Calculated properties

When Te-doped 4H-SiC (P6₃mc, 1.56% of C sites substituted, 7.6×10²⁰ cm⁻³) (ordered neutral dopants, h site next to 4 Si, undoped-host r2SCAN lattice, site symmetry Cs, no SOC) is calculated with HSE06 on r²SCAN geometries (remark: not checked against measurements; another form is close in energy, and other methods may prefer it), the shift on doping of the fourth-lowest level into which the conduction band edge splits is 0.120 eV and the weight in the spectral function of the fourth-lowest split conduction-band-edge level is 8 %.
We ran HSE06 on r²SCAN+rVV10 geometries on hexagonal 2H-MoS₂ (P63/mmc) with Mo sites 4.17% occupied by Sn (7.7×10²⁰ dopants/cm³) (no SOC, bulk layered, periodic neutral dopants at the undoped r2SCAN+rVV10 lattice constants, mm2 site) (remark: not checked against measurements; another form is close in energy, and other methods may prefer it) and found that its shift on doping of the fourth-lowest level into which the conduction band edge splits (majority spin) is -0.056 eV, its spectral weight of the fourth-lowest level into which the conduction band edge splits (majority spin) is 14 %, its shift on doping of the fifth-lowest level into which the conduction band edge splits (majority spin) is -0.001 eV, its spectral weight of the fifth-lowest level into which the conduction band edge splits (majority spin) is 16 %, its shift on doping of the sixth-lowest level into which the conduction band edge splits (majority spin) is 0.135 eV and its spectral weight of the sixth-lowest level into which the conduction band edge splits (majority spin) is 21 %.